Computed values

zincblende indium(III) phosphide, substitutional silicon impurity at the indium site adjacent to a substitutional beryllium impurity at the indium site, charge 0, Cs symmetry, local vibrational mode: the 3rd highest of 12 found about its light atoms by r2SCAN (remark: further local modes may be missing; the cell may be too small) → isotope shift of the harmonic wavenumber (³⁰Si in place of ²⁸Si at the defect's Si) -8.1 cm-1
ferroelectric orthorhombic hafnia, hydrogen at an interstitial site adjacent to a substitutional zirconium impurity at the hafnium site, charge -1, C1 symmetry, local vibrational mode: the highest of 3 by r2SCAN → isotope shift of the harmonic wavenumber (D in place of the defect's H) -448.4 cm-1, harmonic H/D wavenumber ratio (D in place of the defect's H) 1.400
rutile titania (P4_2/mnm), hydrogen at an interstitial site adjacent to a substitutional aluminum impurity at the titanium site, charge 0, C1 symmetry, local vibrational mode: the 2nd highest of 2, a bend or wag of H across its bond to O by r2SCAN (remark: the perfect host has unstable modes in r2SCAN) → isotope shift of the harmonic wavenumber (¹⁸O in place of ¹⁶O at an O 0.98 Å from the defect's H) -1.7 cm-1
A-type lanthana, oxygen self-interstitial adjacent to hydrogen at an interstitial site, charge -1, at a 6-fold site of O, C2h symmetry, local vibrational mode: the 5th highest of 5, mostly of atoms other than the defect's H and O by r2SCAN (remark: its lab check passed, but had no case like this; the structure may be metastable in r2SCAN; may lie within the host's longitudinal optical band) → isotope shift of the harmonic wavenumber (¹⁸O in place of ¹⁶O at the defect's O) -0.7 cm-1
corundum (aluminum oxide), substitutional carbon impurity at the oxygen site adjacent to a substitutional carbon impurity at the aluminum site, charge 0, C1 symmetry, local vibrational mode: the 2nd highest of 3 by r2SCAN (remark: its lab check passed, but had no case like this) → isotope shift of the harmonic wavenumber (¹³C in place of ¹²C at both of the defect's C) -28.2 cm-1, isotope shift of the harmonic wavenumber (¹⁸O in place of ¹⁶O at an O 1.37 Å from the defect's C) -9.1 cm-1
C-type yttria, substitutional silicon impurity at the yttrium site, charge +2, C1 but nearly C2 symmetry, local vibrational mode: the 4th highest of 4, mostly of atoms other than the defect's Si by r2SCAN (remark: its lab check passed, but had no case like this) → isotope shift of the harmonic wavenumber (³⁰Si in place of ²⁸Si at the defect's Si) -2.6 cm-1
α-gallium(III) nitride, beryllium at an interstitial site adjacent to a substitutional boron impurity at the gallium site, charge 0, C1 but nearly Cs symmetry, local vibrational mode: the 9th highest of 13, in a phonon gap by r2SCAN (remark: its lab check passed, but had no case like this) → isotope shift of the harmonic wavenumber (¹⁰B in place of ¹¹B at the defect's B) 6.9 cm-1
β-silicon nitride, substitutional titanium impurity at the silicon site adjacent to a substitutional phosphorus impurity at the silicon site, charge -2, C1 symmetry, local vibrational mode: the only one found about its light atoms, mostly of atoms other than the defect's P, in a phonon gap by r2SCAN (remark: its lab check passed, but had no case like this) → isotope shift of the harmonic wavenumber (¹⁵N in place of ¹⁴N at an N 1.74 Å from the defect's P) -13.2 cm-1